DFT results

We ran rev-vdW-DF2 on the band of the symmetric Ir-C stretch of CH bonded to two C and Ir (mixed with the skeletal bend at CH bonded to two C and Ir; one mode per cell) at the reacting site after the step O-H* + Ir(EtCp)(cod) → O-Ir(cod)* + EtCpH (cod = 1,5-cyclooctadiene) on α-cristobalite SiO2(101) surface with 4.9 single silanol groups per nm² (lateral cell size 1.6 nm²) (remark: the product may have lower forms) and found that its average length of the bonds undergoing the stretching vibration is 2.086 angstrom. We ran DFT-PBEsol on the band of the antisymmetric C-H stretch of CH3 bonded to C (4 modes per cell) at the reacting site after the step AlMe2(OiPr) → AlMe(OiPr)* + Me* on Mo(110) (clean) (lateral cell size 1.1 nm²) (remark: the product may have lower forms) and found that its average length of the bonds undergoing the stretching vibration is 1.104 angstrom. We ran rev-vdW-DF2 on the band of the antisymmetric C-H stretch of CH3 bonded to Si (6 modes per cell) at the reacting site before the step SiMe3* → SiMe2* + Me* (earlier: SiMe3(NMe2) dissociates at its bond to NMe2) on Ir(111) (clean) (lateral cell size 1.0 nm²) and found that its average length of the bonds undergoing the stretching vibration is 1.104 angstrom. When the band of the Si-N stretch of NH2 bonded to Si (the higher in wavenumber of 2 such; 2 modes per cell) at the reacting site after the step N-H* + Hf(NEtMe)4 → N-Hf(NEtMe)3* + HNEtMe on β-Si3N4(0001) with surface densities of 6.0 nm⁻² for NH2 and 6.0 nm⁻² for NH (lateral cell size 1.5 nm²) is calculated with rev-vdW-DF2 (remark: the product may have lower forms), the average length of the bonds undergoing the stretching vibration is 1.729 angstrom.